formula & case & method & remark & electron SBH at the interface on the tail side of the polarization vector [eV] & n-type SBH (polarization into the interface) [eV] & hole injection barrier at the electrode from which the polarization points away [eV] & Schottky barrier for holes Φ$_{Bp}$ (P toward the contact) [eV] \\
\hline
a shorted capacitor of wurtzite Al0.67Sc0.33N (0001) between Mo(110) electrodes & 8 cation planes thick, ordered alloy with zigzag chains of the rarer cation, bcc Mo strained to fit the film, abrupt single-domain model, with Al in place of the metal of the electrode's first plane at its top interface, polarized away from the top interface & HSE06 band edges on the r²SCAN+rVV10 line-up & this method missed its lab check; an electrode reconstructed & 1.07 & 1.81 & 3.25 & 2.51 \\